Formula & experiment & Theory & Theoretical electronic band gap [eV] \\
\hline
cubic perovskite barium stannate & band gap 3.1 eV (perovskite) & DFT (PBE) & 0.40 \\